First-principles data

Task: estimate the RPBE result for pseudomorphic Ru/Pd(110) (remark: the same calculation in r2SCAN+rVV10 missed its lab check on wetting; the slab's magnetism may be an artefact).
Answer: energy per atom to bury the first monolayer under the substrate's top layer -0.50 eV